compound	symmetry	theory	remark	mixing energy relative to V2RhPt and Ti2RhPt in the P4/mmm structure [meV per atom]
TiVRhPt	Pmmm	LDA	doubtful: it includes the strain energy of another functional's geometry	20.72